Within HSE06 on r2SCAN+rVV10 geometries, a free-standing (001) slab of polar orthorhombic (Pca21) ZrO2 with 8 cation layers (polar axis along c, bare slab, optimized in-plane lattice constants, areas and face labels from the as-cut cell and its polarization) (remark: not checked against measurements; the film left that phase as it relaxed, and what it became depends on the search; the k-mesh can miss a band edge) is found to have an ionisation energy (polarization's positive face) of 8.44 eV, an ionisation energy (polarization's negative face) of 8.44 eV, an electron affinity (polarization's positive face) of 3.14 eV, an electron affinity (polarization's negative face) of 3.13 eV and a theoretical band gap (counting any surface states) of 5.3 eV.